First-principles data

crystal; space group; case; functional; remark; calculated band gap Eg [eV]; experiment
ScInN2; R-3m; -; HSE06 hybrid DFT; -; 3.11; -
ordered Hg0.5Mg0.5S; P3m1, No. 156; uniaxial strain ε = +2% along [0001]; GW (G0W0 from PBE); -; 1.37; -
As2O3; P-3m1, No. 164; -; PBE0; -; 2.28; As2O3 (phase not stated): band gap = 4.0 eV
K3In3Bi2; P-6m2, No. 187; at the lattice parameters of K3Ag3Bi2; DFT (PBEsol); -; 0.00; -
Ga2ScN3; P3m1, No. 156; -; GW (G0W0 from PBE); -; 3.02; -
In2Al2NSb3; R3m, No. 160; -; DFT-LDA; -; 0.00; -
In4GaAl2P7; R3m, No. 160; uniaxial strain ε = -3% along [0001]; DFT (PBEsol); -; 0.82; -
Sr3MgHF7; Amm2; -; DFT (PBEsol); -; 4.10; -
ScSbSe3; R3m, No. 160; -; r2SCAN meta-GGA; -; 0.89; -
thiospinel NiCo2S4; -; uniaxial strain ∥ [110]: +1.6%, transverse dimensions constant; DFT (PBE); -; 0.00; unstrained NiCo2S4 (spinel, Fd-3m): band gap = 0 eV (metallic, no gap)
In3GaTe4; -; sheet, -3% biaxial strain in its plane; HSE06 hybrid DFT; -; 2.11; -
InSc2F9; Cmmm, No. 65; -; HSE03; -; 7.79; -
rock salt CsCl; -; at the lattice parameters of CsBr; PBE0@PBE; -; 6.71; unstrained CsCl (CsCl type, Pm-3m): band gap = 8.3 eV (mostly low-temperature values)
GaAlNP; P3m1, No. 156; -; optB88-vdW; -; 0.00; -
CoPt; Pmma, No. 51; -; DFT (PBE); -; 0.00; CoPt (phase not stated): band gap = 0 eV (metallic, no gap)
ordered Na3Ga0.5Al0.5F6; R-3m, No. 166; at the lattice parameters of Ag6GaAlF12; DFT (PBE); -; 5.20; -
ordered Hg0.5Zn0.5S0.5Te0.5; P3m1, No. 156; (0001)-plane biaxial strain: +0.75%; revPBE; -; 0.00; -
NaCrO2; C2/m, No. 12; -; r2SCAN meta-GGA; -; 2.59; -
Sn2SSe3; P3m1; -; HSEsol; -; 1.10; -
Sr2ZrTiO6; P4/mmm; -; PBE+D2; -; 2.35; -
Mg3Hg3Se5S; Cm, No. 8; (001)-plane biaxial strain: +1.5%, cell clamped out of plane; DFT (PBEsol); doubtful: the gap is so narrow that the bands may be crossed or inverted; 0.10; -
ordered Cd2Bi3I0.5Cl0.5; C2, No. 5; -; GLLB-SC; -; 0.56; -
wurtzite AlAs; -; -; DFT (PBEsol); -; 1.61; AlAs (F-43m): band gap = 2.15 eV (300 K)
Cd3F2Br2Cl2; Fmmm, No. 69; -; r2SCAN meta-GGA; -; 2.95; -